{"formula": "F-doped rutile TiO2 with 4 F replacing O and 1 Ti vacancy per 8 formula units", "case": "most stable of the configurations tested, unstressed C2/m structure", "xc": "PBEsol", "remark": "not checked against measurements", "lowest Γ-point optical phonon frequency (23-atom cell, no LO-TO splitting) [cm-1]": 63, "highest Γ-point optical phonon frequency (23-atom cell, without LO-TO splitting) [cm-1]": 826}
{"formula": "perovskite CaTiO3 with 4 La for Ca and 4 Al for Ti in 8 formula units", "case": "one quasi-random cell, stress-free, space group P1", "xc": "PBEsol", "remark": "not checked against measurements", "lowest Γ-point optical phonon frequency (40-atom cell, no LO-TO splitting) [cm-1]": 68, "highest Γ-point optical phonon frequency (40-atom cell, without LO-TO splitting) [cm-1]": 795}
{"formula": "anatase TiO2 with 1 Mg for Ti and 2 Ta for Ti in 16 formula units", "case": "lowest arrangement found, stress-free, space group P-4m2", "xc": "PBEsol", "remark": "not checked against measurements", "lowest Γ-point optical phonon frequency (48-atom cell, no LO-TO splitting) [cm-1]": 62, "highest Γ-point optical phonon frequency (48-atom cell, without LO-TO splitting) [cm-1]": 852}
{"formula": "perovskite SrTiO3 supercell of 8 formula units with 2 Ti replaced by In and 1 O removed", "case": "most favorable arrangement found, P1 symmetry, no external stress", "xc": "PBEsol", "remark": "not checked against measurements", "lowest Γ-point optical phonon frequency (39-atom cell, no LO-TO splitting) [cm-1]": 40, "highest Γ-point optical phonon frequency (39-atom cell, without LO-TO splitting) [cm-1]": 831}
{"formula": "perovskite BaSnO3", "case": "(111) film at +2% biaxial strain, space group R-3c", "xc": "PBEsol", "remark": "not checked against measurements; functionals give different space groups", "lowest Γ-point optical phonon frequency (20-atom cell, no LO-TO splitting) [cm-1]": 67, "highest Γ-point optical phonon frequency (20-atom cell, without LO-TO splitting) [cm-1]": 691}
{"formula": "Al-doped rutile TiO2 with 2 Al replacing Ti and 1 O vacancy per 16 formula units", "case": "most stable candidate in the search, 0% biaxially strained (101) layer with monoclinic Cm symmetry", "xc": "PBEsol", "remark": "not checked against measurements; functionals give different space groups; for one orientation of the dopants", "lowest Γ-point optical phonon frequency (47-atom cell, no LO-TO splitting) [cm-1]": 65, "highest Γ-point optical phonon frequency (47-atom cell, without LO-TO splitting) [cm-1]": 883}
{"formula": "anatase TiO2 with 2 In for Ti and 2 interstitial H in 8 formula units", "case": "lowest arrangement found, stress-free, space group P1", "xc": "PBEsol", "remark": "not checked against measurements", "lowest Γ-point optical phonon frequency (26-atom cell, no LO-TO splitting) [cm-1]": 60, "highest Γ-point optical phonon frequency (26-atom cell, without LO-TO splitting) [cm-1]": 2706}
{"formula": "rutile-based superlattice of TiO2 and ZrO2 layered parallel to the (100) plane", "case": "repeated bilayer of 2 and 2 cation planes, free of stress, monoclinic space group Pc", "xc": "PBEsol", "remark": "not checked against measurements", "lowest Γ-point optical phonon frequency (24-atom cell, no LO-TO splitting) [cm-1]": 88, "highest Γ-point optical phonon frequency (24-atom cell, without LO-TO splitting) [cm-1]": 813}
{"formula": "Ga/P co-substituted anatase TiO2 with 1 Ga and 1 P on the Ti sublattice per 16 f.u.", "case": "most favorable arrangement found, P1 symmetry, no external stress", "xc": "PBEsol", "remark": "not checked against measurements", "lowest Γ-point optical phonon frequency (48-atom cell, no LO-TO splitting) [cm-1]": 56, "highest Γ-point optical phonon frequency (48-atom cell, without LO-TO splitting) [cm-1]": 1037}
{"formula": "rutile-based superlattice of TiO2 and SnO2 layered parallel to the (100) plane", "case": "3/3 cation-layer period, stress-free, P2 symmetry", "xc": "PBEsol", "remark": "not checked against measurements", "lowest Γ-point optical phonon frequency (36-atom cell, no LO-TO splitting) [cm-1]": 85, "highest Γ-point optical phonon frequency (36-atom cell, without LO-TO splitting) [cm-1]": 802}
{"formula": "Al-doped anatase TiO2 with 2 Al substituting for Ti and 1 oxygen vacancy per 8 formula units", "case": "most stable of the configurations tested, unstressed P-1 structure", "xc": "PBEsol", "remark": "not checked against measurements; the anatase cell is partly reconstructed; a lower form of the anatase cell exists", "lowest Γ-point optical phonon frequency (23-atom cell, no LO-TO splitting) [cm-1]": 66, "highest Γ-point optical phonon frequency (23-atom cell, without LO-TO splitting) [cm-1]": 939}
{"formula": "perovskite SrZrO3 with 6 Ba for Sr in 8 formula units", "case": "one quasi-random cell, stress-free, space group P21/m", "xc": "PBEsol", "remark": "not checked against measurements", "lowest Γ-point optical phonon frequency (40-atom cell, no LO-TO splitting) [cm-1]": 38, "highest Γ-point optical phonon frequency (40-atom cell, without LO-TO splitting) [cm-1]": 786}
{"formula": "perovskite BaTiO3 with 6 Zr for Ti in 8 formula units", "case": "one quasi-random cell, stress-free, space group Cmc21", "xc": "PBEsol", "remark": "not checked against measurements", "lowest Γ-point optical phonon frequency (40-atom cell, no LO-TO splitting) [cm-1]": 43, "highest Γ-point optical phonon frequency (40-atom cell, without LO-TO splitting) [cm-1]": 806}
{"formula": "SrTiO3 in its perovskite form", "case": "Cc phase, epitaxially strained in the (111) plane to match SrMoO3", "xc": "PBEsol", "remark": "not checked against measurements; functionals give different space groups", "lowest Γ-point optical phonon frequency (20-atom cell, no LO-TO splitting) [cm-1]": 34, "highest Γ-point optical phonon frequency (20-atom cell, without LO-TO splitting) [cm-1]": 804}
{"formula": "perovskite SrZrO3", "case": "(001) film at -2% biaxial strain, space group P21/m", "xc": "PBEsol", "remark": "not checked against measurements", "lowest Γ-point optical phonon frequency (20-atom cell, no LO-TO splitting) [cm-1]": 86, "highest Γ-point optical phonon frequency (20-atom cell, without LO-TO splitting) [cm-1]": 801}
{"formula": "In-doped anatase TiO2 with 2 In substituting for Ti and 1 oxygen vacancy per 8 formula units", "case": "most favorable arrangement found, P1 symmetry, no external stress", "xc": "PBEsol", "remark": "not checked against measurements; the anatase cell is probably only metastable; the anatase cell is partly reconstructed", "lowest Γ-point optical phonon frequency (23-atom cell, no LO-TO splitting) [cm-1]": 69, "highest Γ-point optical phonon frequency (23-atom cell, without LO-TO splitting) [cm-1]": 948}
{"formula": "anatase TiO2/HfO2 (100) superlattice", "case": "P21/m phase, 1/1 cation-layer periodicity, no external stress", "xc": "PBEsol", "remark": "not checked against measurements", "lowest Γ-point optical phonon frequency (24-atom cell, no LO-TO splitting) [cm-1]": 45, "highest Γ-point optical phonon frequency (24-atom cell, without LO-TO splitting) [cm-1]": 838}
{"formula": "perovskite SrTiO3", "case": "(111) film at -1% biaxial strain, space group P1", "xc": "PBEsol", "remark": "not checked against measurements; its symmetry isn't settled", "lowest Γ-point optical phonon frequency (20-atom cell, no LO-TO splitting) [cm-1]": 26, "highest Γ-point optical phonon frequency (20-atom cell, without LO-TO splitting) [cm-1]": 832}
{"formula": "perovskite SrTiO3 with 1 Ti replaced by Zr in a supercell of 4 formula units", "case": "(110) epi layer, fully strained to SrRuO3, sp. gr. P1", "xc": "PBEsol", "remark": "not checked against measurements; for one orientation of the dopants", "lowest Γ-point optical phonon frequency (20-atom cell, no LO-TO splitting) [cm-1]": 46, "highest Γ-point optical phonon frequency (20-atom cell, without LO-TO splitting) [cm-1]": 837}
{"formula": "perovskite BaTiO3 with 1 Si for Ti in 8 formula units", "case": "stress-free, space group Cm", "xc": "PBEsol", "remark": "not checked against measurements; functionals give different space groups", "lowest Γ-point optical phonon frequency (40-atom cell, no LO-TO splitting) [cm-1]": 72, "highest Γ-point optical phonon frequency (40-atom cell, without LO-TO splitting) [cm-1]": 779}
{"formula": "LaYbO3 in its perovskite form", "case": "orthorhombic Pnma, zero stress", "xc": "PBEsol", "remark": "not checked against measurements", "lowest Γ-point optical phonon frequency (20-atom cell, no LO-TO splitting) [cm-1]": 75, "highest Γ-point optical phonon frequency (20-atom cell, without LO-TO splitting) [cm-1]": 634}
{"formula": "rutile TiO2", "case": "(100) film at +1% biaxial strain, space group Pnn2", "xc": "PBEsol", "remark": "not checked against measurements", "lowest Γ-point optical phonon frequency (24-atom cell, no LO-TO splitting) [cm-1]": 22, "highest Γ-point optical phonon frequency (24-atom cell, without LO-TO splitting) [cm-1]": 792}
{"formula": "perovskite SrHfO3 supercell of 8 formula units with 1 Hf replaced by Mg and another 2 by Ta", "case": "most stable of the configurations tested, unstressed P-1 structure", "xc": "PBEsol", "remark": "not checked against measurements", "lowest Γ-point optical phonon frequency (40-atom cell, no LO-TO splitting) [cm-1]": 65, "highest Γ-point optical phonon frequency (40-atom cell, without LO-TO splitting) [cm-1]": 829}
{"formula": "Mg-doped rutile TiO2 with 1 Mg replacing Ti and 1 O vacancy per 8 formula units", "case": "most stable candidate in the search, -2% biaxially strained (110) layer with monoclinic Cm symmetry", "xc": "PBEsol", "remark": "not checked against measurements; for one orientation of the dopants", "lowest Γ-point optical phonon frequency (23-atom cell, no LO-TO splitting) [cm-1]": 87, "highest Γ-point optical phonon frequency (23-atom cell, without LO-TO splitting) [cm-1]": 871}
{"formula": "perovskite SrTiO3 with 4 Sr replaced by Ba in a supercell of 8 formula units", "case": "one quasi-random cell, (001) film at -3% biaxial strain, space group P42mc", "xc": "PBEsol", "remark": "not checked against measurements; for one orientation of the dopants", "lowest Γ-point optical phonon frequency (40-atom cell, no LO-TO splitting) [cm-1]": 82, "highest Γ-point optical phonon frequency (40-atom cell, without LO-TO splitting) [cm-1]": 833}
{"formula": "SrTiO3–SrZrO3 perovskite superlattice with (001) orientation", "case": "repeated bilayer of 1 and 1 cation planes, free of stress, monoclinic space group Pc", "xc": "PBEsol", "remark": "not checked against measurements", "lowest Γ-point optical phonon frequency (40-atom cell, no LO-TO splitting) [cm-1]": 31, "highest Γ-point optical phonon frequency (40-atom cell, without LO-TO splitting) [cm-1]": 805}
{"formula": "SrTiO3–BaZrO3 perovskite superlattice with (110) orientation", "case": "1 and 1 cation planes in turn, stress-free, space group Fmm2", "xc": "PBEsol", "remark": "not checked against measurements", "lowest Γ-point optical phonon frequency (40-atom cell, no LO-TO splitting) [cm-1]": 37, "highest Γ-point optical phonon frequency (40-atom cell, without LO-TO splitting) [cm-1]": 801}
{"formula": "perovskite CaTiO3 with 2 La for Ca and 2 Sc for Ti in 8 formula units", "case": "one quasi-random cell, stress-free, space group P1", "xc": "PBEsol", "remark": "not checked against measurements", "lowest Γ-point optical phonon frequency (40-atom cell, no LO-TO splitting) [cm-1]": 65, "highest Γ-point optical phonon frequency (40-atom cell, without LO-TO splitting) [cm-1]": 770}
{"formula": "Al-doped rutile TiO2 with 2 Al replacing Ti and 1 O vacancy per 16 formula units", "case": "most stable configuration found, (101)-oriented film pseudomorphic on RuO2, P1 symmetry", "xc": "PBEsol", "remark": "not checked against measurements; the rutile cell can't hold a distortion that may lower it; for one orientation of the dopants", "lowest Γ-point optical phonon frequency (47-atom cell, no LO-TO splitting) [cm-1]": 43, "highest Γ-point optical phonon frequency (47-atom cell, without LO-TO splitting) [cm-1]": 893}
{"formula": "cell of 16 MgO formula units in the NaCl structure with 2 Be substituting for Mg", "case": "one quasi-random cell, (111) film at 0% biaxial strain, space group Cm", "xc": "PBEsol", "remark": "not checked against measurements", "lowest Γ-point optical phonon frequency (32-atom cell, no LO-TO splitting) [cm-1]": 197, "highest Γ-point optical phonon frequency (32-atom cell, without LO-TO splitting) [cm-1]": 843}
{"formula": "rutile-type TiO2 with 1 Si substituted for Ti per 8 formula units", "case": "sp. gr. C2/m, zero applied stress", "xc": "PBEsol", "remark": "not checked against measurements", "lowest Γ-point optical phonon frequency (24-atom cell, no LO-TO splitting) [cm-1]": 73, "highest Γ-point optical phonon frequency (24-atom cell, without LO-TO splitting) [cm-1]": 812}
{"formula": "perovskite SrTiO3 with 4 Ca for Sr in 8 formula units", "case": "one quasi-random cell, (001) film at +3% biaxial strain, space group Pm", "xc": "PBEsol", "remark": "not checked against measurements; for one orientation of the dopants", "lowest Γ-point optical phonon frequency (40-atom cell, no LO-TO splitting) [cm-1]": 55, "highest Γ-point optical phonon frequency (40-atom cell, without LO-TO splitting) [cm-1]": 800}